ferroelectric o-phase (Pca21) Hf<sub>0.5</sub>Zr<sub>0.5</sub>O<sub>2</sub> (001) layer between two grounded O-terminated IrO<sub>2</sub> (100) contacts, 8 cation planes thick, ordered alloy, rutile IrO2 strained to fit the film, abrupt single-domain model, polarization counted from cubic fluorite, with 1/2 O added for each outermost cation at its top interface, polarized toward the top interface / r²SCAN+rVV10 (remark: not checked against measurements; an electrode reconstructed; the reference film became distorted at an interface) / top-contact Schottky barrier for electrons minus that of the stoichiometric contact: 2.65 eV
baddeleyite-type hafnium(IV) oxide, (Sr<sub>Hf</sub>–C<sub>O</sub>) defect complex, energetically preferred configuration in each charge state / HSE06 hybrid DFT (remark: the pair may not be bound; the supercell may bias an open shell's anisotropy; not checked against measurements) / dE_f/dε_∥ ((001) biaxial strain, tension positive, charge state -3, E<sub>F</sub> = E<sub>VBM</sub>): -473 meV/% / dE^f/dε under [100] uniaxial tension, charge state -3, E<sub>F</sub> = E<sub>V</sub>: -227 meV/%
Mo-for-Si substitution at the Ru(0001)/Si-terminated CoSi<sub>2</sub>(111) CSL interface, substituted for Si at a distance of 1.0 Å from the interface, solute areal density 1/(0.86 nm²), lattice-matched with 7:13 surface cells at a relative rotation of 5.2°, Ru lattice strained 2% and 2% / r2SCAN meta-GGA (remark: not checked against measurements; an idealized interface, with no sites tried inside the Ru) / E<sub>seg</sub> vs. substitutional solute in bulk CoSi<sub>2</sub> (E<sub>seg</sub> < 0: segregation favored): 1.10 eV
4H-carborundum (space group P6<sub>3</sub>mc, hexagonal), (P<sub>C</sub>–Be<sub>Si</sub>) defect complex, 4H polytype, charge -1, on the Si site with 4 C at 1.89 to 1.90 Å and the C site with 4 Si at 1.89 Å, atom: Si with 3 C at 1.86 to 1.87 Å and 1 P at 2.14 Å, 2.1 Å from the defect / r2SCAN meta-GGA / ground-state partial charge on silicon from Bader analysis: 2.65 e / change in Si Bader charge relative to the perfect crystal: -0.08 e
SiO<sub>2</sub> (amorphous, OH coverage 4.1 nm⁻²), reaction O-H* + O-InCl2* → (O)2InCl* + HCl (later ligand exchange; following O-H* + InCl3 → O-InCl2* + HCl; the grafted In is bonded to one O and one OH of the surface), 1.45 nm² supercell / transition-state theory on r²SCAN+rVV10 (remark: this method missed its lab check on barriers; may be largely strain; one patch of a glass that a learned potential made; the products lie above the transition state; the saddle may be that of another motion) / log₁₀(k/s⁻¹) for barrier crossing at 100 °C: -4.8 / log₁₀(k/s⁻¹) for barrier crossing at 200 °C: -0.9 / log₁₀(k/s⁻¹) for barrier crossing at 300 °C: 1.7 / log₁₀(k/s⁻¹) for barrier crossing at 400 °C: 3.5
amorphous ternary oxide containing gallium and zinc in a mole ratio of 5 to 1, Ga atom (bonded to 4 O; 3.29 Å from the defect) at interstitial H (charge -1; as a hydroxyl; nearest metals Ga at 2.5 Å, Zn at 2.6 Å, Ga at 2.7 Å, Zn at 2.8 Å and Ga at 3.0 Å) / r2SCAN meta-GGA (remark: such values missed their lab check; a learned potential made the glass; metals trap two of the electrons) / ⁷¹Ga quadrupole coupling constant (C_Q): 16.3 MHz / quadrupolar asymmetry: 0.82
α-Al2O3 (space group R-3c), Cl on O's site next to Ga on Al's site, charge 0, spin 1/2, about C1 symmetry, nucleus: O with 3 Al at 1.81 to 1.93 Å and 1 Ga at 1.90 Å, 1.9 Å from the atom with the most spin / DD-PBE0 on HSE06 geometries (remark: this charge is never the stable one) / a<sub>iso</sub>(¹⁷O): -159 MHz / anisotropic ¹⁷O hyperfine coupling constant b (A∥ = a + 2b): -19.6 MHz / eQV_zz/h at the ¹⁷O nucleus: 1.58 MHz / net spin within the atom's Voronoi cell: 0.118 electrons
six-coordinated surface site of GaF<sub>3</sub>(01-12), reaction Ga* + 3 F* + Zn(C2H5)2(g) → Ga vacancy + GaF2(C2H5)(g) + ZnF(C2H5)(g) at a top Ga atom (originally bonded to 6 F), 2.01 nm² surface cell / rev-vdW-DF2//r²SCAN+rVV10 (remark: r2SCAN+rVV10 missed its lab check on which materials etch) / overall reaction energy, normalized per atom removed: 2.85 eV
reaction Rh(MeCp)* + O* → Rh* + cyclo[C(CH3)(O)CHCHCHCH]* on Rh(100) / rev-vdW-DF2 (remark: this method missed its lab check; a ligand is bound by another atom than usual; an adsorbate's ring lies on the surface, and has nearly left its metal; the saddle is only one stage's, and another may be higher; DFT didn't follow the whole path) / E<sub>act</sub> vs. separately adsorbed reactants: 1.81 eV
amorphous ternary oxide containing gallium and zinc in a mole ratio of 1 to 5, O atom (bonded to 4 Zn at 1.87 to 2.02 Å) (the higher in coupling of 2 such), sample 6, generated by quenching, no defect introduced / r2SCAN meta-GGA (remark: such values missed their lab check; a learned potential made the glass) / ¹⁷O quadrupole coupling constant (C_Q): 2.47 MHz / quadrupolar asymmetry: 0.38
bare Si(111), with adatoms and rest atoms (2×2), Cl atom (bonded to Si of the surface) of reacted HCl (split into Cl (on Si) and H (on Si)), coverage 0.65 per nm² / PBEsol ΔSCF on r²SCAN+rVV10 geometries (remark: the real surface's full reconstruction is left out; other products may be lower) / E<sub>B</sub>(Cl 2p3/2) (adsorbate-free surface E<sub>vac</sub> = 0, calibrated to one experimental line): 203.75 eV
6L WS<sub>2</sub> with AbA/CaC/BcB/CaC/AbA/BcB stacking, anion positions in capital letters, lowest atomic plane first / rev-vdW-DF2 (remark: not checked against measurements) / electrostatic potential offset of layer 2 relative to layer 1 (averaged over each layer's atoms, layers labelled from the bottom): 68.8 mV / electrostatic potential offset of layer 3 relative to layer 2 (averaged over each layer's atoms, layers labelled from the bottom): 60.8 mV / electrostatic potential offset of layer 4 relative to layer 3 (averaged over each layer's atoms, layers labelled from the bottom): -60.7 mV / electrostatic potential offset of layer 5 relative to layer 4 (averaged over each layer's atoms, layers labelled from the bottom): -61.2 mV / electrostatic potential offset of layer 6 relative to layer 5 (averaged over each layer's atoms, layers labelled from the bottom): -68.8 mV